## In5Bi2 [C2/m]
r2SCAN+rVV10 results
computed band gap: 0.0 eV

## monticellite (CaMgSiO4)
DFT (r2SCAN) results
computed band gap: 5.5 eV

## KBa7Sr8O16 [C2/m]
r2SCAN0 results
computed band gap: 0.0 eV

## CuAlSeS [I212121]
r2SCANh results
computed band gap: 2.6 eV

## Ag2BeSiTe4 [I-42m]
G0W0 with spin-orbit coupling results
computed band gap: 0.8 eV

## Cs2CoO3 [Cmce]
hybrid DFT (HSE06) results
computed band gap: 3.0 eV

## Hf2CoP [P21/m]
DFT-PBEsol results
computed band gap: 0.0 eV

## CdSc2O4 [Fd-3m]
hybrid DFT (HSE06) results
computed band gap: 4.5 eV

## LaRhO3 [Cmcm]
hybrid DFT (HSE06) results
computed band gap: 2.5 eV
lab value: LaRhO3 (Pnma): band gap 1.35 eV

## Zn15RhO16 [Cm]
hybrid DFT (HSE06) results
computed band gap: 1.9 eV

## Mg23Zn8SnS32 [P-42m]
r2SCANh results
computed band gap: 2.3 eV

## Ca2BiGaO6 [P21/c]
hybrid DFT (HSE06) results
computed band gap: 2.8 eV

## GaAl4Sb5 [Imm2]
HSE06 with spin-orbit coupling results
computed band gap: 1.4 eV
lab value: Al0.8Ga0.2Sb (alloy, F-43m): band gap 1.49 eV (300 K, cast ingot, p-type 8.6e17 to 2.8e18 cm-3, optical)

## Y3HfIr4 [P4/mmm]
DFT (r2SCAN) results
computed band gap: 0.0 eV

## TlZrF5 [P21/c]
hybrid DFT (HSE06) results
computed band gap: 5.9 eV

## BiGeTe3 [P-31m]
hybrid DFT (HSE06) results
computed band gap: 0.8 eV

## Cs4PrSc3P8S28 [C2]
HSEsol results
remark: 4f levels left out
computed band gap: 3.1 eV

## Lu2Sn2O7 [Fd-3m]
hybrid DFT (HSE06) results
computed band gap: 4.4 eV

## Zn8PdAl15O32 [C2/m]
r2SCANh results
computed band gap: 1.9 eV

## CrB-type HfAl [Cmcm]
DFT (r2SCAN) results
computed band gap: 0.0 eV

## hexagonal La2O3 [P-3m1]
hybrid DFT (HSE06) results
computed band gap: 5.3 eV
lab value: band gap 6.0 eV

## YCoGa [Pnma]
DFT (r2SCAN) results
computed band gap: 0.0 eV

## Hf4O [P2/m]
r2SCAN+rVV10 results
computed band gap: 0.0 eV

## D022 TaNi3 [I4/mmm]
r2SCAN+rVV10 results
computed band gap: 0.0 eV